Calculated properties

In experiments on undoped BiSeI (SbSI type, Pnma), the band gap is 1.32 eV.
Task: estimate the r2SCAN+D3(BJ) result for Te substituting for I in BiSeI in P21/m (1 in 8).
Answer: theoretical max. energy gap near EF 1.303 eV and theoretical energy gap between occupied and unoccupied states 0.000 eV

Q: What does HSE06 give for a neutral Cd antisite on the Zn site (Cd_Zn) in tetragonal ordered Cd0.25Hg0.5Zn0.25Te in P-4m2, No. 115 (32-atom cell)?
A: The theoretical max. energy gap near EF is 0.771 eV and the theoretical energy gap between occupied and unoccupied states is 0.771 eV.

Q: What does r2SCAN+D3(BJ)-ATM give for a neutral F interstitial in Al4N3P in Pm (32-atom cell) (remark: doubtful)?
A: The theoretical max. energy gap near EF is 1.147 eV.

Q: What does HSE06 give for a neutral S interstitial in CdZn5S6 in R3 (24-atom cell)?
A: The theoretical max. energy gap near EF is 2.997 eV and the theoretical energy gap between occupied and unoccupied states is 2.997 eV.